bare monoclinic HfO2(-111), surface Hf atom (bonded to 6 O, and to O of the adsorbate; 1.3 Å below the adsorbate-free surface's top heavy atom) beside intact adsorbed CO2, coverage 0.76 per nm² by r2SCAN+rVV10 => shortest bond length Hf-O 2.10 Å, longest bond length Hf-O 2.22 Å, bond length Hf-O (to the adsorbate) 2.20 Å